Ba4SnGeP4 (P21); PET-MAD-S 1.6 (machine-learned potential); bulk modulus B: 38 GPa
HfNbPd (P4/nmm), (100)-oriented surface, film thickness 8.5 Å; r2SCAN meta-GGA; surface energy: 2.26 J/m^2
TiTaNbCo9 (Amm2); HSE06 hybrid DFT; density of states N(E) averaged over approximately EF ± 0.4 eV: 0.275 states/eV per atom
WMo8 (I4/mmm); v2-sregTM; density of states N(E) averaged over approximately EF ± 0.4 eV: 0.620 states/eV per atom
Rh3Ni (Pmmm), (110)-oriented surface, film thickness 6.5 Å; DFT-LDA (remark: doubtful); WF: 5.26 eV
Zr4CuC2N (R-3m), neutral Va_C center, 32 atoms per supercell; DFT (PBEsol) (remark: doubtful: the cells may differ in a second way, such as a distortion that only some of them made, so their differences needn't come from the stated change); density of states N(E) averaged over approximately EF ± 0.4 eV: 0.515 states/eV per atom
Zn4Ga6AlIn5 (C2/m); DFT (PBEsol); average volume per atom: 19.2 Å^3/atom
PtAg3 (Pm-3m), (311)-oriented surface, film thickness 7.3 Å; BEEF-vdW; density of states N(E) averaged over approximately EF ± 0.2 eV: 0.321 states/eV per atom
CoSn2 (I4/mcm); HISS; density of states N(E) averaged over approximately EF ± 0.4 eV: 0.298 states/eV per atom
ordered Zr0.5Ti0.5Se2 (P2/m); HSE06+D3(BJ); density of states N(E) averaged over approximately EF ± 0.4 eV: 0.088 states/eV per atom
AcMnOTe2 (C2/m), neutral H_i center, 30 atoms per supercell; SOGGA (remark: not the ground state); density of states N(E) averaged over approximately EF ± 0.4 eV: 0.349 states/eV per atom; spin polarisation in the vicinity of the Fermi level: 31.96 %; total magnetization of the cell: 23.53 μB; maximum spin magnetic moment on a single atom: 3.987 μB
Mg3AgCu2 (P4/mmm), (110)-oriented surface, film thickness 4.4 Å; r2SCAN meta-GGA; mean nearest-neighbour distance: 2.659 Å; film thickness measured between the outermost atomic centers: 3.216 Å; minimum nearest-neighbour distance: 2.590 Å